First-principles data

Ta2FeCu in P4/mmm (on the lattice of Hf2FeCu) was studied in PBEsol+SOC, where its density of states within about 0.2 eV of the Fermi level equals 0.804 states/eV per atom, its largest spin moment on one atom equals 1.378 μB and its largest orbital moment on one atom, in size equals 0.066 μB.
Pt4In3Ge in I4/mmm was studied in HSE06, where its density of states within about 0.2 eV of the Fermi level equals 0.291 states/eV per atom.
indium monotelluride-II (-2% uniaxial strain parallel to [110]) was studied in LDA, where its density of states within about 0.2 eV of the Fermi level equals 0.433 states/eV per atom, its mean Fermi velocity equals 10.64 10⁵ m/s, its energy relative to the unstrained cell equals 1.931 meV/atom and its uniaxial stress, positive in tension equals -1.089 GPa.
Within PBEsol, FeCu7 in Fm-3m, #225 (remark: not the ground state) is found to have a density of states within about 0.2 eV of the Fermi level of 0.895 states/eV per atom, a spin polarisation near the Fermi level of -70.36 %, a shear modulus (Hill average) of 58.79 GPa, a Young's modulus (Hill average) of 157.4 GPa, an elastic constant C11 of 205.8 GPa and an elastic constant C12 of 140.9 GPa.
Within PBEsol, Ti2Ga in Cmcm (+1.5% shear strain between [001] and [100]) (remark: doubtful: the average over energy may be far from the value at the Fermi level itself, and can even change the other way) is found to have a density of states within about 0.2 eV of the Fermi level of 0.994 states/eV per atom.
Within PBEsol, PdCuMg4Ge2 in P-6m2, #187 is found to have a density of states within about 0.2 eV of the Fermi level of 0.358 states/eV per atom.
Cd3Sn2Se2Te3 in Imm2, #44 (in the Sn2Ge3Se2Te3 lattice) was studied in PBEsol, where its density of states within about 0.2 eV of the Fermi level equals 0.198 states/eV per atom.
Within PBEsol, AlCuNiMo in P4mm, #99 (biaxially strained by -2% in the (100) plane) is found to have a density of states within about 0.2 eV of the Fermi level of 0.512 states/eV per atom, a mean Fermi velocity of 4.599 10⁵ m/s, an energy relative to the unstrained cell of 8.826 meV/atom and a mean in-plane stress, positive in tension of -5.303 GPa.
SnCoCd2 in P6_3/mmc, #194 was studied in r2SCAN, where its density of states within about 0.2 eV of the Fermi level equals 0.344 states/eV per atom.
Within r2SCAN, NiCoFe2Mn in P4mm, #99 is found to have a density of states within about 0.2 eV of the Fermi level of 0.833 states/eV per atom, a spin polarisation near the Fermi level of -32.71 % and a largest spin moment on one atom of 2.860 μB.
Au3Sc2Y in P4/mmm, #123 was studied in HSE06, where its density of states within about 0.2 eV of the Fermi level equals 0.463 states/eV per atom.
HfSiC2 in Pmm2 was studied in LDA, where its density of states within about 0.2 eV of the Fermi level equals 0.377 states/eV per atom and its mean Fermi velocity equals 5.832 10⁵ m/s.
Pt2Cu3Al5 in P4/mmm was studied in WC, where its density of states within about 0.2 eV of the Fermi level equals 0.273 states/eV per atom.
Within PBEsol, Mo5Ti3 in Imm2, #44 is found to have a density of states within about 0.2 eV of the Fermi level of 1.110 states/eV per atom, a shear modulus (Hill average) of 49.56 GPa, a Young's modulus (Hill average) of 137.5 GPa, a Poisson's ratio (Hill average) of 0.388, a longitudinal speed of sound in a polycrystal of 5.656 km/s and a transverse speed of sound in a polycrystal of 2.424 km/s.
Sn2Cu2YCa in P-3m1, #164 was studied in SOGGA, where its density of states within about 0.2 eV of the Fermi level equals 0.424 states/eV per atom.
Within rev-vdW-DF2, SnTiSSe3 in Cm, #8 is found to have a density of states within about 0.2 eV of the Fermi level of 0.276 states/eV per atom.
Within GAM, Ni4CoPd in Pmmm, #47 is found to have a density of states within about 0.2 eV of the Fermi level of 1.503 states/eV per atom, a spin polarisation near the Fermi level of -80.54 %, a largest spin moment on one atom of 2.001 μB, a magnetocrystalline anisotropy (positive for an easy axis) of 0.063 meV/atom, a magnetocrystalline anisotropy per volume (positive for an easy axis) of 0.850 MJ/m³ and an orbital moment of the most magnetic element of 0.102 μB.
Within TASK, Ge2Te3 in P-31m (+0.5% uniaxial strain along [0001]) is found to have a density of states within about 0.2 eV of the Fermi level of 0.325 states/eV per atom.
Within PBEsol, Cu3NaS2 in R-3m, #166 is found to have a density of states within about 0.2 eV of the Fermi level of 0.100 states/eV per atom.
Within mBEEF, CuCoAgTi in Pmmm, #47 (in the TiRhCoCu lattice) (remark: doubtful) is found to have a density of states within about 0.2 eV of the Fermi level of 0.770 states/eV per atom, a mean Fermi velocity of 2.740 10⁵ m/s, a spin polarisation near the Fermi level of 1.67 % and a largest spin moment on one atom of 1.260 μB.
Within HSE06, Cr3Co in Pm-3n is found to have a density of states within about 0.2 eV of the Fermi level of 0.427 states/eV per atom, a spin polarisation near the Fermi level of 47.06 % and a largest spin moment on one atom of 1.950 μB.
Within LDA, Ni2Pd in P-3m1, #164 is found to have a density of states within about 0.2 eV of the Fermi level of 1.663 states/eV per atom, a mean Fermi velocity of 2.599 10⁵ m/s, a spin polarisation near the Fermi level of -74.97 %, a largest spin moment on one atom of 0.724 μB and an orbital moment of the most magnetic element of 0.064 μB.
AlTlCs2Cl6 in P4/mmm, #123 was studied in r2SCAN, where its density of states within about 0.2 eV of the Fermi level equals 0.078 states/eV per atom.
A15 Cr3Ge (uniaxially strained by +1% along [111], zero transverse strain) was studied in PBEsol, where its density of states within about 0.2 eV of the Fermi level equals 0.761 states/eV per atom, its energy relative to the unstrained cell equals 1.182 meV/atom and its uniaxial stress, positive in tension equals 4.167 GPa.
Within TASK, ZnAu5Ba in I-4m2, #119 is found to have a density of states within about 0.2 eV of the Fermi level of 0.292 states/eV per atom.
Within HISS+SOC, Ga5InAg in P4/mmm, #123 is found to have a density of states within about 0.2 eV of the Fermi level of 0.281 states/eV per atom.
Within r2SCAN, Ni3Ta in Pm-3m, #221 (in the TaRh3 lattice) is found to have a density of states within about 0.2 eV of the Fermi level of 1.491 states/eV per atom, a mean Fermi velocity of 1.211 10⁵ m/s, a spin polarisation near the Fermi level of 62.31 %, an elastic constant C11 of 82.76 GPa, an elastic constant C12 of 99.36 GPa and an elastic constant C44 of -3.08 GPa.
Cu4Pd5 in I4/mmm, #139 was studied in PBEsol, where its density of states within about 0.2 eV of the Fermi level equals 0.796 states/eV per atom, its shear modulus (Hill average) equals 55.83 GPa, its Young's modulus (Hill average) equals 152.4 GPa, its elastic constant C11 equals 281.8 GPa, its elastic constant C12 equals 115.1 GPa and its elastic constant C13 equals 170.0 GPa.
Cu2RhIrMo4 in P4/mmm, #123 (biaxially strained by -4.5% in the (001) plane) was studied in LDA, where its density of states within about 0.2 eV of the Fermi level equals 0.928 states/eV per atom.
Within PBEsol, Ni2PdRhGe2 in P4mm, #99 (+0.75% uniaxial strain parallel to [100]) is found to have a density of states within about 0.2 eV of the Fermi level of 0.395 states/eV per atom, an energy relative to the unstrained cell of 0.204 meV/atom and a uniaxial stress, positive in tension of 0.719 GPa.
ScSrSb in I4/mmm, #139 was studied in LDA, where its density of states within about 0.2 eV of the Fermi level equals 1.273 states/eV per atom.
Within HSE06, Sc6C in P-31m is found to have a density of states within about 0.2 eV of the Fermi level of 0.956 states/eV per atom.